Calculated properties

| Crystal | Symmetry | Method | Calculated band gap [eV] |
|---|---|---|---|
| Fe9GaGe2 | P63/mmc | DFT (r2SCAN) | 0.00 |
| Ca4Sc7HfZr4AsS23 | P1 | r²SCAN+rVV10 | 1.20 |